Calculated properties

Ti2V3Mn in R-3m | DFT-r2SCAN | resistivity–mean free path product along the worst axis 12.0 ×10⁻¹⁶ Ω m²
AgZn14Ga in Amm2 | DFT-r2SCAN | resistivity–mean free path product along the worst axis 12.6 ×10⁻¹⁶ Ω m²
Ru3PtGa4 in Pmmm | DFT-r2SCAN | resistivity–mean free path product along the worst axis 16.7 ×10⁻¹⁶ Ω m²
Co3Se4 in C2/m | DFT-r2SCAN | resistivity–mean free path product along the worst axis 346 ×10⁻¹⁶ Ω m²
CaPd6Ag6 in Immm | DFT-r2SCAN | resistivity–mean free path product along the worst axis 18.8 ×10⁻¹⁶ Ω m²
Ti3C2Bi in P63/mmc | DFT-r2SCAN | resistivity–mean free path product along the worst axis 43.4 ×10⁻¹⁶ Ω m²
B19 TiPd in Pmma | DFT-r2SCAN | resistivity–mean free path product along the worst axis 12.6 ×10⁻¹⁶ Ω m²
HfCu4Zn4 in I4/mmm | DFT-r2SCAN | resistivity–mean free path product along the worst axis 18.6 ×10⁻¹⁶ Ω m²
Mn2CuSnGe in Pmma | DFT-r2SCAN | resistivity–mean free path product along the worst axis 42.9 ×10⁻¹⁶ Ω m²
Sc2MgPt in P4/mmm | DFT-r2SCAN | resistivity–mean free path product along the worst axis 22.1 ×10⁻¹⁶ Ω m²
La2Pd8Sb in Amm2 | DFT-r2SCAN | resistivity–mean free path product along the worst axis 42.5 ×10⁻¹⁶ Ω m²
BaAg4Ge in Cmcm | DFT-r2SCAN | resistivity–mean free path product along the worst axis 44.1 ×10⁻¹⁶ Ω m²
Ba2Mg4AgSn3 in P-4m2 | DFT-r2SCAN | resistivity–mean free path product along the worst axis 78.8 ×10⁻¹⁶ Ω m²
Sc3Ga5 in Pnma | DFT-r2SCAN | resistivity–mean free path product along the worst axis 27.2 ×10⁻¹⁶ Ω m²
FeNi4Al in C2/m | DFT-r2SCAN | resistivity–mean free path product along the worst axis 22.0 ×10⁻¹⁶ Ω m²
TiCuAu2 in Pmmn | DFT-r2SCAN | resistivity–mean free path product along the worst axis 18.1 ×10⁻¹⁶ Ω m²
Ta2Ni3Ir3 in Pmmm | DFT-r2SCAN | resistivity–mean free path product along the worst axis 21.6 ×10⁻¹⁶ Ω m²
SrCa2RhIn in P4/mmm | DFT-r2SCAN | resistivity–mean free path product along the worst axis 32.2 ×10⁻¹⁶ Ω m² | degree of transport spin polarisation -11 %
UB2C in R-3m | DFT-r2SCAN | resistivity–mean free path product along the worst axis 40.1 ×10⁻¹⁶ Ω m² | degree of transport spin polarisation -31 %
Zr3InN in Pmmm | DFT-r2SCAN | resistivity–mean free path product along the worst axis 24.5 ×10⁻¹⁶ Ω m²
Mg2Ir3PtSi4 in P-4m2 | DFT-r2SCAN | resistivity–mean free path product along the worst axis 32.2 ×10⁻¹⁶ Ω m²
La4GaSi3 in Pmm2 | DFT-r2SCAN | resistivity–mean free path product along the worst axis 172 ×10⁻¹⁶ Ω m²
famatinite (Cu3SbS4) | DFT-r2SCAN | resistivity–mean free path product along the worst axis 143 ×10⁻¹⁶ Ω m²
CrCo4Al5 in P4/mmm | DFT-r2SCAN | resistivity–mean free path product along the worst axis 46.4 ×10⁻¹⁶ Ω m²
Zr2Co2Ag in P4/mbm | DFT-r2SCAN | resistivity–mean free path product along the worst axis 19.5 ×10⁻¹⁶ Ω m²
BaAg2In4 in Cmmm | DFT-r2SCAN | resistivity–mean free path product along the worst axis 31.5 ×10⁻¹⁶ Ω m²
Sc2Mo4Al3C3 in C2/c | DFT-r2SCAN | resistivity–mean free path product along the worst axis 29.8 ×10⁻¹⁶ Ω m²
Mg3Au in P63cm | DFT-r2SCAN | resistivity–mean free path product along the worst axis 20.7 ×10⁻¹⁶ Ω m²
Au3Ga2Bi in Pmmn | DFT-r2SCAN | resistivity–mean free path product along the worst axis 21.6 ×10⁻¹⁶ Ω m²
Pd6Ag5Bi in Cmmm | DFT-r2SCAN | resistivity–mean free path product along the worst axis 22.7 ×10⁻¹⁶ Ω m²
LaPd2Au2Zn in Cmmm | DFT-r2SCAN | resistivity–mean free path product along the worst axis 25.7 ×10⁻¹⁶ Ω m²
La3Ag2Au9 in Immm | DFT-r2SCAN | resistivity–mean free path product along the worst axis 31.4 ×10⁻¹⁶ Ω m²